Relaxed structures from a DFT study of interstitial H near the interface of amorphous SiO2 on β-Ga2O3(-201)

They can include metastable forms and reference structures, such as a clean host or a free molecule. Learned potentials proposed many of the starting structures, and made any amorphous part.

A periodic cell (Ga60HO156Si33, charge +1), relaxed in r2SCAN:
250
Lattice="10.5862 0 0 0.3246 10.5813 0 0 0 27.0751" pbc="T T T"
Ga 4.096 7.052 0.201
Ga 7.983 0.588 0.385
O 3.442 5.212 0.455
Ga 10.242 2.856 0.641
Ga 1.633 4.78 0.601
O 9.776 1.085 0.857
O 5.803 7.187 0.9
O 8.049 9.39 0.913
O 1.436 3.033 1.034
O 8.941 6.518 1.065
O 2.088 0.333 1.214
O 10.762 8.868 1.281
O 6.935 1.641 1.435
O 3.029 7.995 1.39
Ga 6.381 8.844 1.37
O 4.146 2.433 1.518
O 6.252 4.448 1.511
O 5.126 10.111 1.526
O 9.069 3.851 1.571
O 0.861 5.975 1.688
Ga 0.151 0.074 2.298
Ga 7.469 3.225 2.336
Ga 6.575 6.103 2.328
Ga 9.034 8.46 2.294
Ga 5.319 1.186 2.365
Ga 2.468 2.108 2.375
Ga 4.653 3.998 2.509
Ga 9.684 5.454 2.546
Ga 1.448 7.561 2.454
Ga 3.523 9.625 2.452
O 7.201 7.973 2.984
O 0.797 1.55 3.278
O 1.718 9.324 3.337
O 9.536 10.042 3.283
O 2.946 3.713 3.374
O 5.057 5.694 3.393
O 10.053 7.271 3.415
O 3.5 0.767 3.462
O 7.94 5.284 3.45
O 6.386 0.066 3.633
O 5.806 2.842 3.554
O 8.55 2.255 3.66
O 0.135 4.368 3.715
O 4.557 8.531 3.667
O 2.324 6.541 3.778
Ga 8.043 0.588 4.204
Ga 10.239 2.676 4.226
Ga 1.824 4.84 4.261
Ga 4.034 6.89 4.298
Ga 6.209 9.024 4.298
Ga 3.414 0.93 5.324
Ga 7.776 5.222 5.311
Ga 9.936 7.318 5.304
Ga 1.543 9.42 5.256
Ga 5.628 3.043 5.388
O 1.037 7.757 5.846
O 3.232 9.822 5.837
O 5.106 1.361 5.895
O 7.322 3.54 5.888
O 9.475 5.636 5.878
O 0.05 0.044 6.005
O 6.572 6.413 6.012
O 8.715 8.511 5.978
O 7.894 0.709 6.067
O 2.259 2.145 6.072
O 10.106 2.807 6.085
O 4.438 4.247 6.085
O 1.681 4.913 6.109
O 3.845 7.021 6.124
O 6.014 9.149 6.106
Ga 0.707 1.557 7.103
Ga 8.318 2.448 7.112
Ga 2.892 3.662 7.143
Ga 10.508 4.541 7.128
Ga 5.051 5.785 7.128
Ga 2.08 6.661 7.111
Ga 7.199 7.91 7.122
Ga 4.233 8.794 7.147
Ga 9.39 10.034 7.054
Ga 6.1 0.34 7.169
O 9.508 1.209 8.101
O 3.276 5.404 8.131
O 0.533 6.078 8.13
O 5.447 7.533 8.105
O 2.678 8.198 8.114
O 7.623 9.663 8.094
O 4.855 10.34 8.137
O 6.777 1.873 8.178
O 1.112 3.308 8.164
O 8.963 3.943 8.186
O 10.419 8.937 8.235
O 1.716 0.474 8.314
O 6.11 4.702 8.312
O 8.258 6.798 8.279
O 3.932 2.594 8.373
Ga 9.938 7.275 8.847
Ga 7.78 5.14 8.928
Ga 1.511 9.389 8.876
Ga 3.382 0.935 8.998
Ga 5.599 3.058 8.994
Ga 9.35 1.335 9.955
Ga 3.127 5.52 9.996
Ga 5.267 7.663 9.979
Ga 7.43 9.812 9.975
Ga 0.955 3.42 10.053
O 6.998 8.078 10.399
O 9.16 10.232 10.399
O 4.828 5.952 10.467
O 0.425 1.759 10.579
O 2.64 3.866 10.615
O 9.815 7.303 10.692
O 4.177 8.919 10.678
O 1.312 9.421 10.701
O 5.971 0.37 10.815
O 3.148 1.141 10.803
O 5.614 3.234 10.839
O 7.661 5.195 10.792
O 2.016 6.77 10.752
O 10.354 4.571 10.931
O 8.316 2.283 11.274
Ga 7.975 7.035 11.621
Ga 10.219 9.169 11.621
Ga 0.493 6.175 11.7
Ga 2.688 8.366 11.746
Ga 5.737 4.918 11.823
Ga 1.486 0.698 11.922
Ga 6.422 1.836 11.989
Ga 3.543 2.8 12.033
Ga 8.769 4.131 11.997
Ga 4.66 10.45 11.965
O 8.639 8.652 12.467
O 10.376 0.167 12.649
O 6.365 6.479 12.628
O 2.936 9.997 12.698
O 4.759 1.583 12.799
O 4.193 4.421 12.848
O 0.693 7.859 12.829
O 1.925 2.305 12.939
Ga 9.121 1.404 12.962
O 1.422 5.151 13.013
O 8.969 5.946 12.954
O 3.651 7.275 12.985
O 6.97 3.691 13.165
O 5.699 9.372 13.177
O 7.471 0.742 13.35
O 9.684 3.101 13.36
Ga 3.091 5.689 13.613
Ga 7.474 9.509 13.559
Ga 5.377 7.638 13.715
Ga 0.841 3.54 13.751
Si 8.406 6.572 14.432
O 7.375 7.847 14.537
Si 0.551 7.888 14.465
Si 6.969 3.867 14.826
O 0.857 9.389 14.938
O 1.663 6.865 15.053
O 9.773 7.225 15.05
O 7.778 5.252 15.167
O 4.801 7.245 15.39
O 7.639 2.547 15.506
O 5.475 3.96 15.485
O 0.721 4.199 15.457
O 9.226 0.387 15.599
O 3.129 5.151 15.639
Si 1.492 5.505 15.953
Si 0.459 10.445 16.088
O 1.101 1.16 16.291
Si 8.071 1.261 16.377
O 3.195 2.785 16.417
Si 4.155 4.077 16.392
Si 4.817 8.042 16.752
O 3.873 9.387 16.831
O 6.817 0.353 16.87
O 6.341 8.487 17.151
Si 2.072 2.016 17.297
O 0.942 5.959 17.374
O 0.48 9.556 17.427
O 8.865 1.713 17.701
O 4.46 4.56 17.912
O 4.196 7.137 17.967
Si 6.713 9.807 17.996
O 2.966 1.062 18.221
O 8.033 4.14 18.156
O 1.254 2.966 18.335
Si 3.774 10.121 18.286
Si 10.72 6.288 18.74
O 9.098 6.431 18.653
Si 8.391 2.727 18.846
Si 4.83 5.904 18.776
O 6.429 6.14 18.782
O 5.327 10.155 18.824
Si 0.967 9.215 18.932
O 7.962 9.56 19.012
Si 7.856 5.474 19.063
O 2.558 9.434 19.14
O 0.695 7.674 19.3
O 7.023 2.193 19.549
Si 0.556 3.466 19.723
O 0.478 5.077 19.734
O 9.652 2.846 19.845
O 10.534 10.12 19.828
O 4.255 5.876 20.289
Si 8.984 9.824 20.252
O 7.859 4.999 20.613
Si 6.928 1.565 21.05
O 8.109 0.483 21.111
O 1.308 3.097 21.085
O 5.498 0.859 21.319
O 9.071 8.581 21.297
O 3.312 10.3 21.704
Si 4.357 5.607 21.894
O 3.521 2.345 22.035
Si 7.27 4.377 21.99
Si 4.105 0.864 22.134
O 7.293 2.76 22.07
O 5.708 4.759 22.16
Si 2.312 3.363 22.311
O 3.001 4.825 22.343
O 0.877 8.803 22.496
Si 9.82 8.679 22.735
O 4.474 6.929 22.838
Si 2.142 9.804 22.775
O 8.248 4.939 23.144
O 1.141 0.611 23.231
O 9.29 10.02 23.504
O 9.345 7.359 23.553
O 4.416 0.657 23.716
O 1.519 3.091 23.734
O 3.018 9.241 24.014
Si 8.254 6.261 24.07
O 6.728 6.729 24.131
Si 5.229 7.282 24.251
Si 0.938 1.713 24.37
O 5.531 8.867 24.473
Si 4.369 9.953 24.599
O 9.951 1.613 24.773
Si 9.01 0.257 24.894
O 4.331 6.793 25.506
O 8.615 5.858 25.585
O 7.688 0.737 25.667
O 1.709 1.36 25.773
O 9.935 9.712 25.923
O 4.097 10.393 26.139
O 10.77 7.214 26.311
O 1.811 9.313 26.359
Si 2.268 0.117 26.66
O 10.612 4.633 26.669
Si 9.698 6.048 26.736
Si 0.355 8.762 26.699
H 3.939 4.635 26.928

A periodic cell (Ga60HO156Si33, charge -1), relaxed in r2SCAN:
250
Lattice="10.5862 0 0 0.3246 10.5813 0 0 0 27.0751" pbc="T T T"
Ga 4.202 6.804 0.342
Ga 8.034 0.606 0.387
Ga 1.919 4.853 0.368
Ga 10.274 2.973 0.635
O 9.809 1.148 0.82
O 8.091 9.406 0.916
O 1.47 3.149 1.013
O 5.908 7.184 0.957
O 3.637 5.233 1.083
O 8.869 6.497 1.143
O 2.036 0.321 1.192
O 10.758 8.857 1.264
O 6.976 1.631 1.446
O 3.095 8.011 1.375
Ga 6.423 8.858 1.371
O 4.158 2.408 1.476
O 6.398 4.463 1.515
O 5.161 10.119 1.529
O 0.877 5.914 1.585
O 9.184 3.77 1.839
Ga 0.19 0.096 2.245
Ga 2.477 2.184 2.327
Ga 4.629 4.115 2.263
Ga 9.079 8.453 2.299
Ga 5.323 1.22 2.35
Ga 7.489 3.203 2.377
Ga 6.706 6.102 2.352
Ga 1.539 7.47 2.362
Ga 3.542 9.611 2.421
Ga 9.794 5.447 2.547
O 7.262 8.031 3.028
O 0.809 1.578 3.255
O 1.738 9.303 3.308
O 9.577 10.058 3.272
O 3.493 0.756 3.429
O 10.125 7.275 3.415
O 5.811 2.862 3.486
O 3.055 3.631 3.475
O 8.041 5.366 3.523
O 5.218 5.674 3.486
O 6.381 0.104 3.667
O 4.567 8.546 3.69
O 8.52 2.26 3.775
O 0.193 4.428 3.833
O 2.376 6.526 3.78
Ga 8.064 0.565 4.195
Ga 10.242 2.717 4.163
Ga 1.926 4.806 4.245
Ga 4.105 6.863 4.256
Ga 6.222 9.044 4.28
Ga 1.574 9.405 5.192
Ga 3.431 0.948 5.267
Ga 5.616 3.082 5.285
Ga 7.799 5.231 5.327
Ga 9.975 7.297 5.277
O 3.236 9.852 5.849
O 5.105 1.409 5.896
O 7.293 3.565 5.921
O 1.059 7.767 5.869
O 0.085 0.018 6.009
O 9.481 5.662 5.964
O 8.761 8.493 6.002
O 7.905 0.689 6.079
O 2.288 2.137 6.094
O 10.122 2.807 6.076
O 4.468 4.254 6.112
O 1.727 4.92 6.123
O 6.613 6.417 6.075
O 3.879 7.033 6.112
O 6.04 9.163 6.105
Ga 9.424 10.022 7.032
Ga 6.119 0.355 7.127
Ga 0.726 1.548 7.061
Ga 8.337 2.449 7.069
Ga 2.923 3.665 7.126
Ga 10.547 4.534 7.108
Ga 5.077 5.795 7.117
Ga 2.115 6.664 7.084
Ga 7.23 7.922 7.121
Ga 4.255 8.804 7.11
O 9.529 1.205 8.084
O 3.308 5.419 8.137
O 5.464 7.555 8.113
O 2.712 8.199 8.123
O 7.638 9.665 8.097
O 4.881 10.349 8.137
O 6.81 1.864 8.197
O 1.132 3.309 8.166
O 8.988 3.927 8.204
O 0.579 6.069 8.159
O 1.715 0.493 8.337
O 8.264 6.821 8.338
O 10.427 8.952 8.273
O 3.939 2.616 8.402
O 6.115 4.726 8.356
Ga 9.97 7.267 8.83
Ga 7.806 5.136 8.911
Ga 1.536 9.391 8.856
Ga 3.397 0.943 8.972
Ga 5.625 3.058 8.972
Ga 9.352 1.353 9.914
Ga 0.962 3.431 10.029
Ga 3.139 5.535 9.978
Ga 5.275 7.684 9.961
Ga 7.43 9.833 9.95
O 6.99 8.113 10.442
O 9.148 10.271 10.432
O 4.824 5.987 10.501
O 0.409 1.786 10.599
O 2.633 3.893 10.632
O 9.833 7.316 10.693
O 4.191 8.93 10.698
O 1.328 9.435 10.699
O 5.979 0.375 10.831
O 3.154 1.151 10.794
O 5.612 3.242 10.838
O 7.669 5.204 10.795
O 2.041 6.78 10.775
O 10.371 4.582 10.94
O 8.319 2.301 11.262
Ga 7.992 7.043 11.606
Ga 10.229 9.179 11.602
Ga 0.507 6.188 11.692
Ga 5.749 4.93 11.807
Ga 2.7 8.378 11.75
Ga 1.495 0.702 11.898
Ga 6.422 1.851 11.984
Ga 3.553 2.804 12.006
Ga 8.783 4.144 11.985
Ga 4.668 10.459 11.959
O 8.669 8.647 12.485
O 10.392 0.168 12.655
O 6.384 6.475 12.651
O 2.943 10.011 12.703
O 4.762 1.593 12.801
O 0.705 7.861 12.835
Ga 9.131 1.412 12.897
O 1.938 2.309 12.934
O 4.209 4.421 12.852
O 1.423 5.168 13.029
O 8.974 5.95 12.956
O 3.655 7.295 13.019
O 6.969 3.691 13.174
O 5.701 9.385 13.197
O 7.488 0.756 13.345
O 9.686 3.105 13.352
Ga 7.484 9.522 13.534
Ga 3.104 5.688 13.588
Ga 0.847 3.54 13.731
Ga 5.392 7.643 13.723
Si 8.399 6.58 14.421
Si 0.546 7.887 14.464
O 7.378 7.862 14.542
Si 6.965 3.876 14.825
O 0.847 9.39 14.94
O 1.654 6.877 15.08
O 9.767 7.224 15.051
O 7.774 5.261 15.169
O 0.731 4.189 15.448
O 4.825 7.237 15.407
O 7.632 2.559 15.518
O 5.475 3.972 15.503
O 9.215 0.383 15.625
O 3.127 5.161 15.659
Si 1.486 5.502 15.95
Si 0.453 10.447 16.086
O 1.101 1.161 16.275
Si 8.062 1.27 16.381
O 3.203 2.794 16.437
Si 4.157 4.095 16.41
Si 4.828 8.036 16.765
O 3.88 9.38 16.834
O 6.803 0.365 16.875
O 6.349 8.49 17.17
Si 2.065 2.017 17.288
O 0.912 5.932 17.375
O 0.491 9.562 17.428
O 8.844 1.729 17.71
O 4.467 4.574 17.933
O 4.207 7.143 17.988
Si 6.711 9.819 18.004
O 2.946 1.052 18.214
O 7.988 4.144 18.206
O 1.228 2.957 18.317
Si 3.769 10.117 18.287
O 9.092 6.41 18.703
Si 4.823 5.912 18.819
Si 10.715 6.269 18.753
O 5.321 10.165 18.825
Si 8.364 2.724 18.869
O 6.423 6.152 18.854
Si 0.967 9.208 18.932
O 7.963 9.578 19.014
Si 7.842 5.468 19.134
O 2.558 9.422 19.138
O 0.697 7.663 19.286
O 7.006 2.171 19.573
Si 0.551 3.446 19.72
O 0.493 5.061 19.744
O 9.637 2.848 19.849
O 10.535 10.115 19.824
O 4.229 5.888 20.32
Si 8.986 9.819 20.261
O 7.859 4.988 20.68
O 8.12 0.479 21.12
Si 6.917 1.541 21.078
O 1.316 3.035 21.052
O 5.5 0.81 21.338
O 9.069 8.555 21.269
O 3.318 10.239 21.698
Si 4.315 5.586 21.933
O 3.513 2.288 22.023
O 7.265 2.739 22.094
Si 7.244 4.359 22.056
Si 4.098 0.808 22.151
O 5.675 4.736 22.163
Si 2.296 3.3 22.306
O 2.966 4.766 22.312
O 0.867 8.762 22.466
Si 9.812 8.623 22.723
Si 2.129 9.764 22.769
O 4.37 6.877 22.908
O 1.126 0.58 23.171
O 8.208 4.882 23.236
O 9.366 7.272 23.489
O 9.24 9.939 23.492
O 4.4 0.607 23.725
O 1.477 3.035 23.697
O 6.705 6.797 23.892
O 2.983 9.214 24.018
Si 8.203 6.278 24.073
Si 0.882 1.661 24.335
Si 5.206 7.234 24.296
O 5.479 8.828 24.514
Si 4.329 9.919 24.633
O 9.886 1.565 24.655
Si 8.974 0.208 24.875
O 8.387 6.07 25.643
O 4.463 6.691 25.603
O 7.666 0.689 25.662
O 1.619 1.283 25.735
O 9.949 9.7 25.895
H 2.109 5.232 25.974
O 4.04 10.396 26.147
O 10.624 7.169 26.317
O 1.78 9.237 26.347
O 10.195 4.522 26.638
Si 2.196 0.064 26.651
Si 0.313 8.697 26.689
Si 9.542 6.002 26.767

A periodic cell (Ga60HO156Si33, net moment 1 μB), relaxed in r2SCAN:
250
Lattice="10.5862 0 0 0.3246 10.5813 0 0 0 27.0751" pbc="T T T"
Ga 1.898 4.809 0.321
Ga 4.163 6.795 0.294
Ga 8.027 0.562 0.384
O 9.805 0.92 0.949
O 5.868 7.167 0.925
O 8.073 9.366 0.911
O 1.524 3.092 0.992
O 3.618 5.199 1.014
O 8.849 6.556 1.123
O 2.091 0.332 1.21
Ga 10.431 2.582 1.337
Ga 6.394 8.831 1.344
O 10.769 8.808 1.285
O 7.01 1.624 1.442
O 3.072 7.989 1.379
O 4.219 2.382 1.456
O 6.379 4.468 1.479
O 0.808 5.882 1.504
O 5.16 10.11 1.541
O 9.155 3.794 1.634
Ga 4.624 4.103 2.238
Ga 5.377 1.203 2.34
Ga 2.57 2.125 2.309
Ga 7.484 3.231 2.347
Ga 6.651 6.098 2.345
Ga 1.514 7.411 2.316
Ga 9.033 8.398 2.305
Ga 3.534 9.598 2.415
Ga 0.494 10.5 2.357
Ga 9.766 5.419 2.511
O 7.22 7.984 3.017
O 0.662 1.665 3.07
O 1.723 9.307 3.338
O 3.442 0.748 3.447
O 3.055 3.606 3.445
O 10.101 7.215 3.398
O 9.537 9.958 3.353
O 5.83 2.856 3.473
O 8.017 5.279 3.469
O 5.171 5.66 3.454
O 6.377 0.082 3.656
O 8.561 2.234 3.696
O 0.191 4.348 3.743
O 2.342 6.479 3.734
O 4.541 8.53 3.682
Ga 8.051 0.558 4.198
Ga 1.911 4.761 4.237
Ga 4.062 6.848 4.243
Ga 10.223 2.696 4.293
Ga 6.199 9.024 4.274
Ga 1.573 9.39 5.241
Ga 3.422 0.937 5.293
Ga 5.615 3.067 5.277
Ga 7.796 5.208 5.304
Ga 9.969 7.283 5.271
O 1.059 7.739 5.849
O 5.106 1.391 5.879
O 7.307 3.533 5.886
O 9.491 5.622 5.909
O 3.243 9.833 5.853
O 0.08 0.037 5.995
O 6.61 6.4 6.038
O 8.761 8.479 5.994
O 7.905 0.694 6.071
O 2.253 2.13 6.075
O 10.109 2.799 6.124
O 4.457 4.236 6.092
O 1.706 4.895 6.103
O 3.864 7.01 6.093
O 6.037 9.148 6.095
Ga 9.413 10.017 7.034
Ga 6.111 0.342 7.129
Ga 0.722 1.538 7.116
Ga 8.308 2.444 7.108
Ga 2.911 3.653 7.125
Ga 10.529 4.538 7.137
Ga 5.072 5.778 7.1
Ga 2.111 6.644 7.082
Ga 7.227 7.905 7.108
Ga 4.256 8.785 7.117
O 9.52 1.198 8.097
O 3.296 5.4 8.125
O 0.565 6.069 8.143
O 5.461 7.532 8.095
O 2.706 8.182 8.109
O 7.637 9.657 8.083
O 4.88 10.335 8.13
O 6.788 1.857 8.19
O 1.124 3.301 8.173
O 8.97 3.93 8.201
O 10.438 8.94 8.247
O 1.728 0.467 8.335
O 6.114 4.708 8.327
O 8.269 6.803 8.306
O 3.933 2.594 8.381
Ga 9.96 7.269 8.834
Ga 7.789 5.138 8.921
Ga 1.539 9.37 8.868
Ga 3.404 0.924 8.988
Ga 5.607 3.055 8.976
Ga 9.357 1.337 9.939
Ga 7.431 9.821 9.948
Ga 0.965 3.423 10.049
Ga 3.136 5.526 9.977
Ga 5.272 7.672 9.956
O 6.994 8.094 10.411
O 9.155 10.245 10.411
O 4.828 5.97 10.478
O 0.423 1.768 10.59
O 2.643 3.879 10.623
O 9.828 7.308 10.688
O 4.185 8.922 10.679
O 1.324 9.421 10.7
O 5.979 0.37 10.816
O 3.157 1.144 10.798
O 5.616 3.238 10.832
O 7.666 5.2 10.794
O 2.032 6.772 10.761
O 10.366 4.575 10.938
O 8.322 2.29 11.269
Ga 7.984 7.041 11.609
Ga 10.226 9.171 11.608
Ga 0.503 6.182 11.695
Ga 2.699 8.369 11.747
Ga 5.746 4.926 11.81
Ga 1.495 0.699 11.912
Ga 6.427 1.842 11.977
Ga 3.554 2.803 12.02
Ga 8.777 4.14 11.994
Ga 4.668 10.454 11.957
O 8.656 8.648 12.472
O 10.386 0.166 12.648
O 6.377 6.479 12.637
O 2.945 10.002 12.698
O 4.768 1.589 12.796
O 4.206 4.422 12.849
O 0.702 7.863 12.831
Ga 9.13 1.409 12.931
O 1.935 2.309 12.936
O 1.426 5.162 13.023
O 8.975 5.952 12.953
O 3.656 7.285 13.002
O 6.975 3.7 13.165
O 5.703 9.38 13.18
O 7.483 0.751 13.346
O 9.69 3.104 13.357
Ga 7.482 9.518 13.54
Ga 3.102 5.688 13.601
Ga 0.849 3.542 13.744
Ga 5.388 7.644 13.717
Si 8.406 6.584 14.422
Si 0.551 7.896 14.464
O 7.378 7.861 14.536
Si 6.97 3.883 14.821
O 0.851 9.4 14.936
O 9.771 7.234 15.048
O 1.659 6.881 15.07
O 7.779 5.266 15.165
O 4.819 7.256 15.4
O 7.639 2.567 15.507
O 5.477 3.979 15.489
O 0.732 4.202 15.454
O 9.228 0.402 15.621
O 3.131 5.17 15.652
Si 1.49 5.514 15.955
Si 0.463 10.457 16.088
O 1.111 1.171 16.282
Si 8.07 1.284 16.381
O 3.206 2.807 16.433
Si 4.163 4.103 16.403
Si 4.831 8.056 16.758
O 3.885 9.401 16.832
O 6.813 0.379 16.871
O 6.354 8.506 17.161
Si 2.074 2.03 17.294
O 0.92 5.956 17.377
O 0.497 9.568 17.426
O 8.85 1.752 17.708
O 4.481 4.589 17.921
O 4.211 7.159 17.978
Si 6.718 9.833 17.998
O 2.962 1.073 18.22
O 8.01 4.177 18.206
O 1.241 2.972 18.324
Si 3.779 10.136 18.287
O 9.104 6.443 18.714
Si 4.831 5.929 18.804
Si 10.727 6.293 18.76
O 5.332 10.177 18.824
Si 8.377 2.753 18.863
O 6.429 6.173 18.853
Si 0.977 9.227 18.933
O 7.971 9.601 19.01
Si 7.853 5.499 19.135
O 2.568 9.444 19.141
O 0.712 7.684 19.299
O 7.014 2.215 19.568
Si 0.56 3.465 19.724
O 0.505 5.08 19.747
O 10.545 10.142 19.82
O 9.646 2.869 19.851
O 4.225 5.9 20.302
Si 8.993 9.857 20.252
O 7.866 5.026 20.688
O 8.126 0.518 21.114
Si 6.924 1.581 21.069
O 1.316 3.054 21.066
O 5.503 0.855 21.322
O 9.074 8.605 21.276
O 3.323 10.28 21.707
Si 4.307 5.618 21.912
Si 4.114 0.844 22.148
O 3.518 2.322 22.054
O 7.267 2.775 22.098
Si 7.239 4.395 22.053
O 5.671 4.779 22.167
Si 2.299 3.334 22.31
O 2.962 4.801 22.311
O 0.874 8.804 22.482
Si 9.819 8.68 22.721
Si 2.137 9.807 22.775
O 4.341 6.925 22.874
O 1.127 0.62 23.186
O 8.2 4.923 23.25
O 9.349 7.33 23.487
O 9.264 9.995 23.509
O 4.446 0.624 23.716
O 1.488 3.084 23.718
O 6.668 6.838 23.841
Si 8.166 6.35 24.032
O 2.988 9.268 24.034
Si 0.903 1.702 24.348
Si 5.167 7.258 24.266
O 5.468 8.835 24.553
Si 4.347 9.958 24.635
O 9.898 1.651 24.662
Si 8.993 0.287 24.873
O 8.334 6.166 25.621
O 4.415 6.675 25.557
O 7.68 0.738 25.67
O 1.633 1.31 25.747
H 9.837 4.225 25.767
O 9.991 9.815 25.922
O 4.079 10.452 26.148
O 10.606 7.294 26.264
O 1.822 9.28 26.379
O 10.231 4.724 26.493
Si 2.241 0.111 26.662
Si 9.498 6.198 26.726
Si 0.34 8.796 26.7
